Calculations on LuScTi4Co6 [No. 139] (under an applied pressure of 2.5 GPa) with r2SCAN meta-GGA yield a lowest optical phonon frequency at Γ (imaginary shown as negative) of 97.08 cm-1.
With BEEF-vdW, we obtain for MgBeCd4Se2Te4 [No. 5] (uniaxial strain ε = +1% along [010]) a computed bandgap energy of 0.82 eV.